compound & symmetry & case & functional & remark & formation enthalpy [eV] \\
\hline
tantalum(IV) sulfide (TaS$_2$) & R$\bar{3}$m & neutral point defect $\mathrm{V_{S}}$ (site 1 of 2), 24-atom cell, S-rich & vdW-DF-C09 & doubtful: it includes the strain energy of another functional's geometry & 3.70 \\